Within HSE06-D3(BJ)//r2SCAN+rVV10 with a ωB97M-V cluster correction, the etch step (*N)2(*NH)SiH + H2O(g) → (*N)(*NH)SiH(OH) + *NH (H2O breaking the Si-N back bond (to *N)) on β-Si3N4(0001) with 6.0 Si-H and 6.0 NH per nm² (1.50 nm² cell) (remark: not checked against measurements) is found to have a reactant adsorption energy (negative if bound) of -0.37 eV and a ΔE (separated reactants → product) of 0.61 eV.

Within rev-vdW-DF2//r2SCAN+rVV10, the reaction In-O-H* + ZnEt2 → In-O-ZnEt* + C2H6 (next cycle's ligand exchange; following O-H* + InMe3 → O-InMe2* + CH4 and then O-InMe2* + H2O → O-InMe(OH)* + CH4 and then O-InMe(OH)* + H2O → O-In(OH)2* + CH4; the grafted In is bonded to one O and one OH of the surface) on α-cristobalite SiO2(101) with a single-silanol surface concentration of 4.9 × 10¹⁴ cm⁻² (cell area 1.63 nm²) (remark: not checked against measurements; the starting surface has a lower form) is found to have a reactant adsorption energy (negative if bound) of -0.54 eV.

The etch step (*Ge)(*GeH)2GeCl + H2O(g) → (*Ge)(*GeH)GeCl(OH) + *GeH2 (H2O breaking the Ge-Ge chain bond) on hydrogen-terminated germanium (110) with one Ge-H bond per top-layer atom (cell area 1.36 nm²) was studied in HSE06-D3(BJ)//r2SCAN+rVV10 (remark: not checked against measurements), where its reactant adsorption energy (negative if bound) equals -0.22 eV and its ΔE (separated reactants → product) equals 1.35 eV.

Within RPBE//r2SCAN+rVV10, the reaction Si-H* + Zr(NMe2)4 → Si-Zr(NMe2)3* + HNMe2 (ligand exchange on a hydrogen-ended surface) on Si(111):H (one H per top-layer Si) (cell area 1.15 nm²) (remark: not checked against measurements) is found to have a reactant adsorption energy (negative if bound) of 0.53 eV, a ΔE_rxn (separated reactants → separated products) of 0.68 eV, a ΔE (separated reactants → adsorbed products, before desorption) of 1.17 eV and a gaseous product desorption energy of -0.49 eV.